Y2Pt3GaSn4 [P-4m2] by r²SCAN → Y-site V_zz 4.69 ×10²¹ V/m², asymmetry parameter of the electric field gradient at Y 0.04, Ga-site V_zz -5.56 ×10²¹ V/m², asymmetry parameter of the electric field gradient at Ga 0.00, Ga quadrupolar coupling constant C_Q (absolute value) 23.0 MHz, highest nuclear quadrupole resonance frequency of gallium 11.5 MHz
EuPS3 [P21/c] by r²SCAN → Eu-site V_zz -4.21 ×10²¹ V/m², asymmetry parameter of the electric field gradient at Eu 0.55, Eu quadrupolar coupling constant C_Q (absolute value) 92.0 MHz, highest nuclear quadrupole resonance frequency of europium 26.2 MHz, P-site V_zz 0.88 ×10²¹ V/m², asymmetry parameter of the electric field gradient at P 0.84
Tl2CdMnF6 [Fm-3m] by r²SCAN+U → Tl-site V_zz -0.013 ×10²¹ V/m², asymmetry parameter of the electric field gradient at Tl 0.00, Cd-site V_zz 0.00 ×10²¹ V/m², Mn-site V_zz 0.023 ×10²¹ V/m², asymmetry parameter of the electric field gradient at Mn 0.00, Mn quadrupolar coupling constant C_Q (absolute value) 0.186 MHz
Ti6RuAs2 [P-62m] by r²SCAN → Ru-site V_zz 13.6 ×10²¹ V/m², asymmetry parameter of the electric field gradient at Ru 0.00, Ru quadrupolar coupling constant C_Q (absolute value) 152 MHz, highest nuclear quadrupole resonance frequency of ruthenium 45.5 MHz, As-site V_zz 1.39 ×10²¹ V/m², asymmetry parameter of the electric field gradient at As 0.00
C4H5BK2O7 [P212121] by r²SCAN+rVV10 → B-site V_zz 2.54 ×10²¹ V/m², asymmetry parameter of the electric field gradient at B 0.01, B quadrupolar coupling constant C_Q (absolute value) 2.49 MHz, highest nuclear quadrupole resonance frequency of boron 1.25 MHz
RbKBa2Br6 [R3] by r²SCAN+rVV10 → Rb-site V_zz 2.01 ×10²¹ V/m², asymmetry parameter of the electric field gradient at Rb 0.00, Rb quadrupolar coupling constant C_Q (absolute value) 6.49 MHz, highest nuclear quadrupole resonance frequency of rubidium 3.25 MHz, K-site V_zz 0.56 ×10²¹ V/m², asymmetry parameter of the electric field gradient at K 0.00
Hf3SnCN [P-3m1] by r²SCAN → Sn-site V_zz -26.6 ×10²¹ V/m², asymmetry parameter of the electric field gradient at Sn 0.00, C-site V_zz 0.49 ×10²¹ V/m², asymmetry parameter of the electric field gradient at C 0.00, N-site V_zz -0.62 ×10²¹ V/m², asymmetry parameter of the electric field gradient at N 0.00
RbGdCdS3 [Cmcm] by r²SCAN+rVV10 → Rb-site V_zz 1.67 ×10²¹ V/m², asymmetry parameter of the electric field gradient at Rb 0.69, Rb quadrupolar coupling constant C_Q (absolute value) 5.39 MHz, highest nuclear quadrupole resonance frequency of rubidium 2.90 MHz, Gd-site V_zz 8.83 ×10²¹ V/m², asymmetry parameter of the electric field gradient at Gd 0.69
Cs5HI4 [I4] by r²SCAN+rVV10 → H-site V_zz -0.012 ×10²¹ V/m², asymmetry parameter of the electric field gradient at H 0.00, H quadrupolar coupling constant C_Q (absolute value) 0.0008 MHz, highest nuclear quadrupole resonance frequency of hydrogen 0.0006 MHz, I-site V_zz -2.04 ×10²¹ V/m², asymmetry parameter of the electric field gradient at I 0.73
Cu4TeSe2S [I-4] by r²SCAN → Cu-site V_zz 3.85 ×10²¹ V/m², asymmetry parameter of the electric field gradient at Cu 0.66, Cu quadrupolar coupling constant C_Q (absolute value) 20.5 MHz, highest nuclear quadrupole resonance frequency of copper 11.0 MHz, Te-site V_zz -4.97 ×10²¹ V/m², asymmetry parameter of the electric field gradient at Te 0.00
K2CdZrSe4 [P2/m] by r²SCAN+rVV10 → Cd-site V_zz 8.28 ×10²¹ V/m², asymmetry parameter of the electric field gradient at Cd 0.05, Zr-site V_zz -2.94 ×10²¹ V/m², asymmetry parameter of the electric field gradient at Zr 0.12, Zr quadrupolar coupling constant C_Q (absolute value) 12.5 MHz, highest nuclear quadrupole resonance frequency of zirconium 3.74 MHz
Sc2PdIn [P4/mmm] by r²SCAN → Sc-site V_zz 0.92 ×10²¹ V/m², asymmetry parameter of the electric field gradient at Sc 0.90, Sc quadrupolar coupling constant C_Q (absolute value) 4.88 MHz, highest nuclear quadrupole resonance frequency of scandium 0.954 MHz, Pd-site V_zz 2.92 ×10²¹ V/m², asymmetry parameter of the electric field gradient at Pd 0.00
MgHfP2 [R-3m] by r²SCAN → Mg-site V_zz 0.14 ×10²¹ V/m², asymmetry parameter of the electric field gradient at Mg 0.00, Mg quadrupolar coupling constant C_Q (absolute value) 0.669 MHz, highest nuclear quadrupole resonance frequency of magnesium 0.201 MHz, Hf-site V_zz -3.34 ×10²¹ V/m², asymmetry parameter of the electric field gradient at Hf 0.00
YPdAl4 [Cmcm] by r²SCAN → Y-site V_zz 5.13 ×10²¹ V/m², asymmetry parameter of the electric field gradient at Y 0.08, Pd-site V_zz 3.58 ×10²¹ V/m², asymmetry parameter of the electric field gradient at Pd 0.50, Pd quadrupolar coupling constant C_Q (absolute value) 57.1 MHz, highest nuclear quadrupole resonance frequency of palladium 16.4 MHz
SrRhGa4 [Pmma] by r²SCAN → Sr-site V_zz -3.59 ×10²¹ V/m², asymmetry parameter of the electric field gradient at Sr 0.85, Sr quadrupolar coupling constant C_Q (absolute value) 26.5 MHz, highest nuclear quadrupole resonance frequency of strontium 4.14 MHz
GdPd2Ge2 [I4/mmm] by r²SCAN → Gd-site V_zz -1.07 ×10²¹ V/m², asymmetry parameter of the electric field gradient at Gd 0.04, Gd quadrupolar coupling constant C_Q (absolute value) 32.8 MHz, highest nuclear quadrupole resonance frequency of gadolinium 16.4 MHz, Pd-site V_zz 1.83 ×10²¹ V/m², asymmetry parameter of the electric field gradient at Pd 0.03
C10H16Br2N2Ni [P-1] by r²SCAN+rVV10 → Ni-site V_zz -3.95 ×10²¹ V/m², asymmetry parameter of the electric field gradient at Ni 0.47, Ni quadrupolar coupling constant C_Q (absolute value) 15.5 MHz, highest nuclear quadrupole resonance frequency of nickel 8.02 MHz
Li2CrUSe4 [P2/m] by r²SCAN → Cr-site V_zz 1.05 ×10²¹ V/m², asymmetry parameter of the electric field gradient at Cr 0.28, Cr quadrupolar coupling constant C_Q (absolute value) 3.82 MHz, highest nuclear quadrupole resonance frequency of chromium 1.93 MHz
La4Sb3As [Cmmm] by r²SCAN+rVV10 → As-site V_zz -0.43 ×10²¹ V/m², asymmetry parameter of the electric field gradient at As 0.27, As quadrupolar coupling constant C_Q (absolute value) 3.25 MHz, highest nuclear quadrupole resonance frequency of arsenic 1.64 MHz
Fr2MgSe2 [Ibam] by r²SCAN+rVV10 → Fr-site V_zz -10.3 ×10²¹ V/m², asymmetry parameter of the electric field gradient at Fr 0.39, Mg-site V_zz -0.71 ×10²¹ V/m², asymmetry parameter of the electric field gradient at Mg 0.11, Mg quadrupolar coupling constant C_Q (absolute value) 3.42 MHz, highest nuclear quadrupole resonance frequency of magnesium 1.02 MHz
Tl2TiI2Br4 [I4/mmm] by r²SCAN+rVV10 → Tl-site V_zz 7.64 ×10²¹ V/m², asymmetry parameter of the electric field gradient at Tl 0.00, Ti-site V_zz 3.33 ×10²¹ V/m², asymmetry parameter of the electric field gradient at Ti 0.00, Ti quadrupolar coupling constant C_Q (absolute value) 19.9 MHz, highest nuclear quadrupole resonance frequency of titanium 4.27 MHz
Ba2ThO4 [Pbam] by r²SCAN → Ba-site V_zz -11.2 ×10²¹ V/m², asymmetry parameter of the electric field gradient at Ba 0.17, Ba quadrupolar coupling constant C_Q (absolute value) 63.6 MHz, highest nuclear quadrupole resonance frequency of barium 32.0 MHz, Th-site V_zz 52.4 ×10²¹ V/m², asymmetry parameter of the electric field gradient at Th 0.05
Ta4CrSi3 [I4/mcm] by r²SCAN → Ta-site V_zz 9.05 ×10²¹ V/m², asymmetry parameter of the electric field gradient at Ta 0.59, Ta quadrupolar coupling constant C_Q (absolute value) 694 MHz, highest nuclear quadrupole resonance frequency of tantalum 143 MHz, Cr-site V_zz -2.79 ×10²¹ V/m², asymmetry parameter of the electric field gradient at Cr 0.00
MgZr2TiC [P4/mmm] by r²SCAN → Mg-site V_zz -0.28 ×10²¹ V/m², asymmetry parameter of the electric field gradient at Mg 0.00, Mg quadrupolar coupling constant C_Q (absolute value) 1.34 MHz, highest nuclear quadrupole resonance frequency of magnesium 0.402 MHz, Zr-site V_zz -20.5 ×10²¹ V/m², asymmetry parameter of the electric field gradient at Zr 0.03